First-principles data

When H_i defect in amorphous In-Ga oxide, cation ratio In:Ga = 1:1 (180-atom supercell, sample 4) is calculated with HSE06 (relaxed in HSE06) + transition-state theory with r2SCAN prefactors (remark: a learned potential made the glass; the activation energy is too high, to judge by measurements), the base-10 logarithm of the diffusivity prefactor D_0 in cm²/s in the +1 charge state, 100–400 °C is -1.5.